Simulation summary

| Compound | Symmetry | Theory | Static dielectric constant |
|---|---|---|---|
| orthorhombic Br5 Ca2 I1 K2 | Amm2 | PBEsol | 7.5 |